Simulation summary

transition-state theory on rev-vdW-DF2//r2SCAN+rVV10 run on a-SiO2 with an OH site density of 4.1 sites/nm², reaction O-H* + Hf(NEtMe)4 → O-Hf(NEtMe)3* + HNEtMe (Hf(NEtMe)4 = tetrakis(ethylmethylamido)hafnium) at a full inhibitor layer of acetic acid (bound by AcOH + OH* → C2H3O2* + H2O; 3.4 per nm²), less one molecule per cell,, lateral cell area 1.45 nm², under 10 Pa of gas (remark: not checked against measurements; from a constrained structure, not a true saddle; one patch of a glass that a learned potential made; the slab has a lower form; with estimated vibrations) finished: Arrhenius activation energy of the reaction from the adsorbed state at 250 °C = 0.10 eV, log10 of the rate constant from the adsorbed state in s⁻¹ at 250 °C = 12.1, base-10 logarithm of the reverse rate coefficient in s⁻¹ at 250 °C = -0.3, log10 of the reactive sticking coefficient at 250 °C = -6.1